DFT results

At the rSCAN level, a sheet of AsP (-1.5% biaxial strain in its plane) shows an E$_{vac}$ − E$_{CBM}$ of 4.1 eV.

At the PW91 level, an ultrathin sheet of Zr$_3$Cl$_4$F$_2$ (uniaxially strained in-plane by +1.5%, normal to a shortest lattice vector) shows an E$_{vac}$ − E$_{CBM}$ of 2.9 eV.

According to PBE0@PBE, an ultrathin sheet of ordered Hf$_{0.5}$Zr$_{0.5}$S$_2$ (strained +1.5% along both in-plane axes) has an E$_{vac}$ − E$_{CBM}$ of 4.3 eV.

According to revPBE, an ultrathin sheet of P has an E$_{vac}$ − E$_{CBM}$ of 4.0 eV.

At the DFT-PBE level, an ultrathin sheet of InBiPI (remark: doubtful) shows an E$_{vac}$ − E$_{CBM}$ of 4.6 eV.

According to DFT-PBEsol, an ultrathin sheet of Ba$_3$SnO$_4$ (uniaxial Δa/a$_0$ = +1%, with a the shortest lattice vector) (remark: doubtful) has an E$_{vac}$ − E$_{CBM}$ of 2.9 eV.

At the DFT-PBEsol level, an ultrathin sheet of PbSeO$_3$ (strained +3% along both in-plane axes) shows an E$_{vac}$ − E$_{CBM}$ of 2.4 eV.

According to rSCAN, a sheet of ZrSe2 has an E$_{vac}$ − E$_{CBM}$ of 5.2 eV.

At the SCAN level, a sheet of Ge2PBr (-2.4% uniaxial strain along a shortest lattice vector) shows an E$_{vac}$ − E$_{CBM}$ of 4.4 eV.

According to DFT-PBEsol, an ultrathin sheet of BiGaSe$_2$Te (lattice fixed to that of BiSbSe$_2$Te) (remark: doubtful) has an E$_{vac}$ − E$_{CBM}$ of 5.5 eV.

At the DFT-PBE level, an ultrathin sheet of InNbN$_2$Br$_2$ (remark: doubtful) shows an E$_{vac}$ − E$_{CBM}$ of 4.7 eV.

According to DFT-PBEsol, an ultrathin sheet of WSSe (remark: doubtful) has an E$_{vac}$ − E$_{CBM}$ of 3.9 eV.

According to DFT (LDA), an ultrathin sheet of TlI has an E$_{vac}$ − E$_{CBM}$ of 2.8 eV.

According to DFT-r2SCAN, an ultrathin sheet of GeBi$_2$Te$_4$ (strained +1% along both in-plane axes) (remark: doubtful) has an E$_{vac}$ − E$_{CBM}$ of 4.2 eV.

According to DFT-HSE06, an ultrathin sheet of Cu$_2$WS$_4$ (uniaxially strained in-plane by +1%, normal to a shortest lattice vector) has an E$_{vac}$ − E$_{CBM}$ of 3.9 eV.

At the DFT-PBEsol level, an ultrathin sheet of ordered Zn$_{0.5}$Hg$_{0.5}$Br$_2$ shows an E$_{vac}$ − E$_{CBM}$ of 4.8 eV.

According to PBE0@PBE, an ultrathin sheet of PbBr$_2$ has an E$_{vac}$ − E$_{CBM}$ of 3.6 eV.

At the SCAN level, a sheet of WMoS4 (-0.75% uniaxial strain along a shortest lattice vector) shows an E$_{vac}$ − E$_{CBM}$ of 4.3 eV.

According to DFT-PBE, a sheet of Sb3GaSe4Te2 (+1% biaxial strain in its plane) (remark: doubtful) has an E$_{vac}$ − E$_{CBM}$ of 4.6 eV.

According to HSE06@PBE, an ultrathin sheet of InTe (lattice fixed to that of InSe) has an E$_{vac}$ − E$_{CBM}$ of 3.4 eV.

According to MS2, a sheet of TlGaSSe (remark: doubtful) has an E$_{vac}$ − E$_{CBM}$ of 5.4 eV.

According to TPSS, a sheet of In2S3 has an E$_{vac}$ − E$_{CBM}$ of 4.0 eV.

According to DFT-PBE, an ultrathin sheet of ZrTiSn$_2$S$_8$ has an E$_{vac}$ − E$_{CBM}$ of 5.8 eV.

At the DFT-PBEsol level, an ultrathin sheet of ZrNBr shows an E$_{vac}$ − E$_{CBM}$ of 4.6 eV.